Computed values

r²SCAN+U shifted to the HSE06 gap gives CsLi2CeBr6 (R-3, rhombohedral) a refractive index in the long-wavelength limit of 1.58, a high-frequency dielectric constant of 2.51, a RI at 589 nm of 1.60, an optical birefringence (λ → ∞) of 0.014, a Δn at 589 nm of 0.015 and a Vd of 51. r²SCAN+rVV10 shifted to the HSE06 gap gives InGa3As4 (P-43m) a refractive index in the long-wavelength limit of 3.33, a high-frequency dielectric constant of 11.1, a RI at 589 nm of 3.80, a photon energy at which the direct absorption coefficient reaches 1 μm⁻¹ of 1.06 eV, a calculated offset of the absorption onset above the band gap of 0.05 eV and a photon energy at which the direct absorption coefficient reaches 10 μm⁻¹ of 2.40 eV. r²SCAN+rVV10 shifted to the HSE06 gap gives C8H12N6O7 (P21, monoclinic) a refractive index in the long-wavelength limit of 1.72, a high-frequency dielectric constant of 2.97, a RI at 589 nm of 1.77, an optical birefringence (λ → ∞) of 0.187, a Δn at 589 nm of 0.208 and a Vd of 21. r²SCAN+rVV10 shifted to the HSE06 gap gives KBiZn2Cl8 (R-3, rhombohedral) a refractive index in the long-wavelength limit of 1.88, a high-frequency dielectric constant of 3.52, a RI at 589 nm of 1.93, an optical birefringence (λ → ∞) of 0.011, a Δn at 589 nm of 0.013 and a Vd of 24. r²SCAN shifted to the HSE06 gap predicts that Ag5SiO4 (Pnnm, orthorhombic) has a refractive index in the long-wavelength limit of 2.48, a high-frequency dielectric constant of 6.16, a RI at 589 nm of 3.04, an optical birefringence (λ → ∞) of 0.082, a Δn at 589 nm of 0.585 and a photon energy at which the direct absorption coefficient reaches 1 μm⁻¹ of 2.07 eV. r²SCAN shifted to the HSE06 gap gives Rb2MgO2 (Ibam) a refractive index in the long-wavelength limit of 1.69, a high-frequency dielectric constant of 2.86, a RI at 589 nm of 1.72, an optical birefringence (λ → ∞) of 0.016, a Δn at 589 nm of 0.018 and a Vd of 34. r²SCAN shifted to the HSE06 gap predicts that SmYbS3 (Cmcm, orthorhombic) has a refractive index in the long-wavelength limit of 2.88, a high-frequency dielectric constant of 8.30, a RI at 589 nm of 2.24, an optical birefringence (λ → ∞) of 0.135, a Δn at 589 nm of 1.167 and a photon energy at which the direct absorption coefficient reaches 1 μm⁻¹ of 1.76 eV. r²SCAN+rVV10 shifted to the HSE06 gap gives AlTe (P-6m2, hexagonal) a refractive index in the long-wavelength limit of 2.75, a high-frequency dielectric constant of 7.55, a RI at 589 nm of 3.05, an optical birefringence (λ → ∞) of 0.169, a Δn at 589 nm of 0.185 and a photon energy at which the direct absorption coefficient reaches 1 μm⁻¹ of 2.73 eV. r²SCAN+rVV10 shifted to the HSE06 gap gives CsDyZnSe3 (Cmcm, orthorhombic) a refractive index in the long-wavelength limit of 2.30, a high-frequency dielectric constant of 5.28, a RI at 589 nm of 2.43, an optical birefringence (λ → ∞) of 0.117, a Δn at 589 nm of 0.149 and a Vd of 13. r²SCAN shifted to the HSE06 gap gives Y4Si2O7S3 (I41/amd, tetragonal) a refractive index in the long-wavelength limit of 2.16, a high-frequency dielectric constant of 4.65, a RI at 589 nm of 2.23, an optical birefringence (λ → ∞) of 0.002, a Δn at 589 nm of 0.004 and a Vd of 22. r²SCAN+rVV10 shifted to the HSE06 gap predicts that C26H18N6O12 (P-1, triclinic) has a refractive index in the long-wavelength limit of 1.88, a high-frequency dielectric constant of 3.54, a RI at 589 nm of 1.98, an optical birefringence (λ → ∞) of 0.657, a Δn at 589 nm of 0.796 and a Vd of 11. r²SCAN shifted to the HSE06 gap predicts that Ba3TeO6 (R-3) has a refractive index in the long-wavelength limit of 1.82, a high-frequency dielectric constant of 3.32, a RI at 589 nm of 1.85, an optical birefringence (λ → ∞) of 0.013, a Δn at 589 nm of 0.013 and a Vd of 40. r²SCAN+rVV10 shifted to the HSE06 gap predicts that Cs3PaTe4 (Cmmm, orthorhombic) has a refractive index in the long-wavelength limit of 2.35, a high-frequency dielectric constant of 5.54, a RI at 589 nm of 2.75, an optical birefringence (λ → ∞) of 0.240, a Δn at 589 nm of 0.395 and a photon energy at which the direct absorption coefficient reaches 1 μm⁻¹ of 1.80 eV. r²SCAN+rVV10 shifted to the HSE06 gap predicts that C8H14N2O9 (P21, monoclinic) has a refractive index in the long-wavelength limit of 1.60, a high-frequency dielectric constant of 2.57, a RI at 589 nm of 1.62, an optical birefringence (λ → ∞) of 0.116, a Δn at 589 nm of 0.122 and a Vd of 61. r²SCAN shifted to the HSE06 gap predicts that Na2CdTiF8 (Cmmm, orthorhombic) has a refractive index in the long-wavelength limit of 1.49, a high-frequency dielectric constant of 2.22, a RI at 589 nm of 1.50, an optical birefringence (λ → ∞) of 0.050, a Δn at 589 nm of 0.053 and a Vd of 49. r²SCAN+rVV10 shifted to the HSE06 gap gives C2H12BI3N2 (P21/m, monoclinic) a refractive index in the long-wavelength limit of 2.46, a high-frequency dielectric constant of 6.06, a RI at 589 nm of 2.02, an optical birefringence (λ → ∞) of 1.809, a Δn at 589 nm of 1.493 and a photon energy at which the direct absorption coefficient reaches 1 μm⁻¹ of 1.82 eV. r²SCAN shifted to the HSE06 gap gives K4Pa3TaN8 (R-3m, rhombohedral) a refractive index in the long-wavelength limit of 2.44, a high-frequency dielectric constant of 5.93, a RI at 589 nm of 2.59, an optical birefringence (λ → ∞) of 0.444, a Δn at 589 nm of 0.551 and a Vd of 11. r²SCAN shifted to the HSE06 gap gives Al2SnS4 (Cccm) a refractive index in the long-wavelength limit of 2.56, a high-frequency dielectric constant of 6.57, a RI at 589 nm of 2.77, an optical birefringence (λ → ∞) of 0.134, a Δn at 589 nm of 0.205 and a photon energy at which the direct absorption coefficient reaches 1 μm⁻¹ of 3.09 eV. r²SCAN+rVV10 shifted to the HSE06 gap predicts that NH4N2SO2F5 (P21/m, monoclinic) has a refractive index in the long-wavelength limit of 1.56, a high-frequency dielectric constant of 2.44, a RI at 589 nm of 1.58, an optical birefringence (λ → ∞) of 0.207, a Δn at 589 nm of 0.229 and a Vd of 43. r²SCAN+rVV10 shifted to the HSE06 gap gives GdHIF (R-3m, rhombohedral) a refractive index in the long-wavelength limit of 2.07, a high-frequency dielectric constant of 4.27, a RI at 589 nm of 2.12, an optical birefringence (λ → ∞) of 0.041, a Δn at 589 nm of 0.046 and a Vd of 30. r²SCAN shifted to the HSE06 gap predicts that cubic Ca4Al6O12(SO4) has a refractive index in the long-wavelength limit of 1.55, a high-frequency dielectric constant of 2.41, a RI at 589 nm of 1.56, a Vd of 61, a photon energy at which the direct absorption coefficient reaches 1 μm⁻¹ of 6.66 eV and a calculated offset of the absorption onset above the band gap of 0.83 eV. Experiment gives Ca4Al6O12(SO4) (sodalite-like) a refractive index of 1.566 (at 589 nm). r²SCAN shifted to the HSE06 gap gives CdBe2F6 (C2/c, monoclinic) a refractive index in the long-wavelength limit of 1.39, a high-frequency dielectric constant of 1.94, a RI at 589 nm of 1.40, an optical birefringence (λ → ∞) of 0.010, a Δn at 589 nm of 0.011 and a Vd of 100. r²SCAN shifted to the HSE06 gap gives AcAgCr2O8 (P-3m1) a refractive index in the long-wavelength limit of 2.13, a high-frequency dielectric constant of 4.52, a RI at 589 nm of 2.26, an optical birefringence (λ → ∞) of 0.065, a Δn at 589 nm of 0.094 and a Vd of 9.0. r²SCAN shifted to the HSE06 gap predicts that EuYSi4N7 (P63mc, hexagonal) has a refractive index in the long-wavelength limit of 2.11, a high-frequency dielectric constant of 4.47, a RI at 589 nm of 2.17, an optical birefringence (λ → ∞) of 0.013, a Δn at 589 nm of 0.020 and a Vd of 22. r²SCAN shifted to the HSE06 gap gives Li2SrSnO4 (I-42m, tetragonal) a refractive index in the long-wavelength limit of 1.81, a high-frequency dielectric constant of 3.27, a RI at 589 nm of 1.84, an optical birefringence (λ → ∞) of 0.034, a Δn at 589 nm of 0.038 and a Vd of 33. r²SCAN shifted to the HSE06 gap gives EuHo2S4 (Pnma) a refractive index in the long-wavelength limit of 2.45, a high-frequency dielectric constant of 5.98, a RI at 589 nm of 2.43, an optical birefringence (λ → ∞) of 0.175, a Δn at 589 nm of 0.300 and a photon energy at which the direct absorption coefficient reaches 1 μm⁻¹ of 1.65 eV. r²SCAN shifted to the HSE06 gap gives CsH2PO4 (P21) a refractive index in the long-wavelength limit of 1.53, a high-frequency dielectric constant of 2.35, a RI at 589 nm of 1.54, an optical birefringence (λ → ∞) of 0.024, a Δn at 589 nm of 0.024 and a Vd of 81. Measurements on CsH2PO4 (P21/m) find a refractive index of 1.524 (at 589 nm, greatest principal value, optical microscopy). r²SCAN shifted to the HSE06 gap gives Li2MgZrO4 (I-4m2, tetragonal) a refractive index in the long-wavelength limit of 1.87, a high-frequency dielectric constant of 3.50, a RI at 589 nm of 1.90, an optical birefringence (λ → ∞) of 0.076, a Δn at 589 nm of 0.081 and a Vd of 44. r²SCAN+U shifted to the HSE06 gap predicts that Sr3CaCoO6 (R-3c) has a refractive index in the long-wavelength limit of 2.10, a high-frequency dielectric constant of 4.43, a RI at 589 nm of 2.23, an optical birefringence (λ → ∞) of 0.043, a Δn at 589 nm of 0.050 and a Vd of 10. r²SCAN shifted to the HSE06 gap predicts that Si (P21/m, monoclinic) has a refractive index in the long-wavelength limit of 3.44, a high-frequency dielectric constant of 11.8, a RI at 589 nm of 3.98, an optical birefringence (λ → ∞) of 0.181, a Δn at 589 nm of 0.354 and a photon energy at which the direct absorption coefficient reaches 1 μm⁻¹ of 2.03 eV. In experiments on Si (Fd-3m), the refractive index is 3.5 (at 1300 nm) and the electronic permittivity is 11.7 (from n squared). r²SCAN shifted to the HSE06 gap gives Sr2P2TeO9 (P-1, triclinic) a refractive index in the long-wavelength limit of 1.76, a high-frequency dielectric constant of 3.09, a RI at 589 nm of 1.78, an optical birefringence (λ → ∞) of 0.081, a Δn at 589 nm of 0.091 and a Vd of 46. r²SCAN+U+rVV10 shifted to the HSE06 gap gives VI2Br (C2/m, monoclinic) a refractive index in the long-wavelength limit of 2.36, a high-frequency dielectric constant of 5.58, a RI at 589 nm of 2.88, an optical birefringence (λ → ∞) of 0.257, a Δn at 589 nm of 1.550 and a photon energy at which the direct absorption coefficient reaches 1 μm⁻¹ of 1.69 eV.